Simulation summary

[r2SCAN+rVV10] SmAlO3 in the ilmenite (FeTiO3-type) structure, SG R-3, σij = 0 (remark: not checked against measurements; the ilmenite-type cell's phonons weren't tested): average bond length dav of Sm = 2.312 Å, effective coordination number (ECoN) of Sm = 5.4, average bond length dav of Al = 1.942 Å, effective coordination number (ECoN) of Al = 5.9